DFT results

1. Co2O3 in Pbcn, (111) surface, no spin: r2SCAN surface energy 2.4 J/m2
2. InGaSiSe<sub>2</sub> in P3m1, (01-14)-oriented surface: r2SCAN+rVV10 (remark: may be polar) surface energy 0.8 J/m2
3. Ba<sub>2</sub>Pb in C2/m, (20-1)-oriented surface: r2SCAN surface energy 0.5 J/m2
4. Rh<sub>2</sub>PdIn<sub>3</sub>Ge<sub>4</sub> in I4/mmm, (111)-oriented surface: r2SCAN surface energy 0.9 J/m2
5. ZnSn(BO<sub>3</sub>)<sub>2</sub> in R-3, (10-14)-oriented surface: r2SCAN surface energy 1.0 J/m2
6. Ca3SnTe4 in Pm-3m, (110) surface: r2SCAN surface energy 0.4 J/m2
7. MgInAlO4 in P2/m, (001) surface: r2SCAN surface energy 0.7 J/m2
8. TlAgZn<sub>2</sub>As<sub>2</sub>Se<sub>4</sub>S<sub>2</sub> in I222, (011)-oriented surface: r2SCAN (remark: may be polar) surface energy 0.4 J/m2
9. CsSbCl<sub>3</sub> in Pm-3m, (211)-oriented surface: r2SCAN+rVV10 surface energy 0.1 J/m2
10. CaNiCo<sub>2</sub>O<sub>6</sub> in C2/m, (010)-oriented surface, ISPIN = 1: r2SCAN+rVV10 surface energy 2.0 J/m2
11. Ta<sub>6</sub>PtAl in Pm-3, (111)-oriented surface: r2SCAN surface energy 2.5 J/m2
12. Ti<sub>5</sub>N<sub>2</sub> in C2/c, (100)-oriented surface: r2SCAN surface energy 2.4 J/m2
13. Bi2ZrTiO7 in P41, (110) surface: r2SCAN surface energy 0.9 J/m2
14. LiCuTe in I-4c2, (100)-oriented surface: r2SCAN surface energy 0.4 J/m2
15. Cs<sub>2</sub>Te<sub>2</sub>S in Pnma, (001)-oriented surface: r2SCAN+rVV10 surface energy 0.3 J/m2
16. PdSiSe<sub>3</sub> in C2/m, (10-1)-oriented surface: r2SCAN+rVV10 surface energy 0.2 J/m2
17. niobium diphosphide in C2/m, (001)-oriented surface: r2SCAN surface energy 1.7 J/m2
18. Ag<sub>2</sub>CuTaS<sub>4</sub> in Pmn2<sub>1</sub>, (120)-oriented surface: r2SCAN+rVV10 surface energy 0.3 J/m2
19. CuGeAsSe in R3m, (0001)-oriented surface: r2SCAN surface energy 0.4 J/m2
20. PbSb2B6N6Te in P3, (0001) surface: r2SCAN+rVV10 surface energy 0.1 J/m2
21. Cu4Au2Be2Te3 in P-4m2, (110) surface: r2SCAN (remark: perhaps lowered by a distortion) surface energy 0.6 J/m2
22. NaBi<sub>2</sub>SbO<sub>6</sub> in Pa-3, (110)-oriented surface: r2SCAN+U surface energy 1.0 J/m2
23. Sc3TcC4 in Immm, (101) surface: r2SCAN surface energy 2.2 J/m2
24. MgAl<sub>2</sub>Si<sub>2</sub> in P-3m1, (01-11)-oriented surface: r2SCAN surface energy 0.7 J/m2